Crystal; Symmetry; Case; Functional; Result
SiMo4Ge7; Pm; +1% biaxial strain in the (001) plane; PET-OMAD-S (machine-learned potential); "E_strain 3.244 meV atom⁻¹; ⟨σ_∥⟩ (tension positive) 3.354 GPa"
Mo₂WTa₂; I4mm, tetragonal; -; PET-OMat-S (machine-learned potential); V/N 16.7 Å³/atom